PBEsol on HSE06 geometries run on wurtzite ZnO (space group P63mc), Ru-on-Zn substitution, charge +1, spin 5/2, about C3v symmetry, nucleus: Zn with 4 O at 1.95 to 2.01 Å, 3.3 Å from the atom with the most spin, mean of 6 alike (remark: the isotropic part lacks core polarization) finished: isotropic ⁶⁷Zn hyperfine coupling a = 0.97 MHz, axial ⁶⁷Zn hyperfine coupling b (A∥ = a + 2b) = 0.28 MHz
DD-PBE0 on HSE06 geometries run on InGaZnO4 (space group P2/m), Zn on Ga's site, Ga and Zn ordered in rows, charge +1, spin 1, about Cs symmetry, nucleus: Zn with 4 O at 1.94 to 1.99 Å, 2.47 Å from the atom with the most spin, mean of 2 alike (remark: the isotropic part lacks core polarization) finished: isotropic ⁶⁷Zn hyperfine coupling a = -12.5 MHz, axial ⁶⁷Zn hyperfine coupling b (A∥ = a + 2b) = 1.45 MHz